DFT (r2SCAN) predicts that the Mössbauer hyperfine parameters of 99Ru in Ru₆Sc₅Sb (Immm, no. 71) has a mean isomer shift against Ru metal of -0.30 mm/s.